DFT results

Formula & Symmetry & System & Theory & Remark & Result & lab value \\
\hline
MgZnO2 & Pmmn & - & hybrid DFT (HSE06) & - & calculated band gap 4.12 eV & Mg0.5Zn0.5O (alloy): band gap = 4.5 eV (film) \\
SnSb$_{2}$Te$_{4}$ & R-3m, No. 166 & Pd replacing Sb (PdSb), 1 in 8 & rVV10 & - & substitution energy 0.45 eV & - \\
Ru$_{6}$NbTa & P4/mmm, No. 123 & - & WC & doubtful: it includes the strain energy of another functional's geometry & energy of mixing from NbRu3 and TaRu3 in the Pm-3m structure -0.517 meV/atom & - \\
SrSn2Se3 & - & (010) film, about 11 Å thick (on the ordered crystal's own axes), with Te for the outermost Se & hybrid DFT (HSE06) & - & calculated band gap 1.08 eV & - \\
LaPd2Sn2 & C2/m & (010) surface, 10.2 Å film & hybrid DFT (HSE06) & - & density of states within about 0.2 eV of the Fermi level 0.432 states/eV per atom & - \\
FeYb$_{2}$S$_{4}$ & Fd-3m, No. 227 & - & hybrid DFT (HSE06) & 4f moments left out & largest spin moment on one atom 3.483 μB & - \\
Mo2GaC MAX phase & P63/mmc & - & DFT (PBEsol) & - & volume 13.0 Å³/atom & - \\
La$_{8}$Si$_{7}$Ge & Cm, No. 8 & - & hybrid DFT (HSE06) & - & calculated band gap 0.00 eV & - \\
chromium antimony trisulfide (CrSbS$_{3}$) & Pnma, No. 62 & (001)-oriented surface, 6.3 Å film & r2SCAN+rVV10 & - & ionization energy 5.27 eV & - \\
Ta$_{2}$ScLaO$_{8}$ & P2, No. 3 & - & hybrid DFT (HSE06) & - & volume 12.8 Å³/atom & - \\
GaMg$_{3}$ & R-3m, No. 166 & Si replacing Ga (SiGa) (site 1 of 2), 1 in 8 & DFT (PBEsol) & - & density of states within about 0.4 eV of the Fermi level 0.376 states/eV per atom & - \\
Sn$_{4}$MgSe$_{5}$ & C2/m, No. 12 & - & hybrid DFT (HSE06) & - & volume 26.2 Å³/atom & - \\
Mo$_{3}$TiC$_{2}$N$_{2}$ & P3m1, No. 156 & P replacing C (PC) (next to 3 Mo and 3 Ti), 1 in 8 & hybrid DFT (HSE06) & - & density of states within about 0.4 eV of the Fermi level 0.217 states/eV per atom; spin polarisation near the Fermi level -22.17 %; net spin moment of the cell 3.887 μB; largest spin moment on one atom 0.535 μB & - \\
Ca6AgGa5 & Cmmm & (010) surface, 15.3 Å film & BEEF-vdW & doubtful: the cells may differ in a second way, such as a distortion that only some of them made, so their differences needn't come from the stated change & density of states within about 0.2 eV of the Fermi level 0.517 states/eV per atom & - \\
Cs2CaCd2O4 & C2/m & neutral Cd interstitial, 27-atom cell & hybrid DFT (HSE06) & - & calculated widest gap near the Fermi level 2.188 eV; calculated gap between filled and empty levels 2.188 eV & - \\
KIrF6 & - & (11-20) film, about 8 Å thick (on the ordered crystal's own axes) & DFT (PBEsol) & - & work function 6.99 eV & - \\